As measured, Ag2S (P21/c) has a density of 7.3 g/cm³ (293 to 298 K).
Q: What does GGA-PBEsol give for Ag$_2$S (space group Cmcm)?
A: The unit-cell edge length a is 4.665 Å, the b is 6.925 Å, the lattice constant c is 7.175 Å, the ρ is 7.101 g/cc, the mean nearest-neighbor separation is 2.421 Å and the smallest first-neighbour distance of silver is 2.395 Å.

Q: What does LDA (VWN) give for Cd$_3$Al (space group P$\bar{6}$m2) (remark: doubtful)?
A: The density of states within about 0.2 eV of the Fermi energy is 0.349 states/eV per atom and the Fermi-surface average of v$_F$ is 9.050 10⁵ m/s.

Q: What does GGA-PBEsol give for In$_5$GaN$_6$ (space group Cm) (remark: doubtful: it includes the strain energy of another functional's geometry)?
A: The E$_f$ is -0.1 eV per atom.

Q: What does GGA-PBE give for Co$_4$N (space group P$\bar{4}$3m)?
A: The ρ is 7.914 g/cc, the mean nearest-neighbor separation is 1.765 Å, the unit-cell edge length a is 3.742 Å and the mean distance between the Co site and its first-shell neighbors is 1.765 Å.

Task: estimate the MACE-MPA-0 (machine-learned potential) result for GeHf$_2$C$_2$Sn (space group P3m1).
Answer: E$_f$ 0.1 eV per atom

Q: What does PBE+U give for Ni$_2$Ga$_2$O$_5$ (space group P6$_3$/mmc)?
A: The E$_f$ is -1.5 eV per atom.

Task: estimate the GW (G₀W₀@PBE) result for cubic perovskite YAlO$_3$ (at 5 GPa).
Answer: theoretical band-gap energy 4.7 eV

In the lab, unstrained ZnO (P63mc) shows a band gap of 3.2 eV (300 K).
Task: estimate the BLYP result for ZnO (-1.5% biaxial strain in the (0001) plane).
Answer: theoretical lowest direct band-gap energy E$_{dir}$ 0.812 eV